Q: What does PBEsol give for MgHgCd (space group P4mm) (wavelength: 300, thickness: 10)?
A: The b* color value (+ yellow, − blue) is 0.00, the C* value in CIELAB colour space is 1, the planar-surface α_s is 13 %, the visible light transmission (VLT) at 10 nm film thickness is 18 %, the bandwidth of hyperbolic dispersion is 0.00 eV and the polarization contrast in reflectance at 300 nm is 7 points.

Q: What does PBEsol give for HfWB4 (space group Immm) (wavelength: 633, thickness: 10)?
A: The b* color value (+ yellow, − blue) is 7, the C* value in CIELAB colour space is 7, the planar-surface α_s is 31 %, the visible light transmission (VLT) at 10 nm film thickness is 20 %, the bandwidth of hyperbolic dispersion is 0.00 eV and the polarization contrast in reflectance at 633 nm is 14 points.